Calculated properties

Crystal, System, Theory, dNN(Mn–As) at q = 0 [Å], Mn dopant offset from the lattice site at q = 0 [Å], dNN(Mn–As) at q = -1 [Å], Mn dopant offset from the lattice site at q = -1 [Å]
CuAu-I AlGaAs2, "Mn_Ga defect, alloy with an ordered atomic arrangement", r²SCAN, 2.48, 0.01, 2.50, 0.01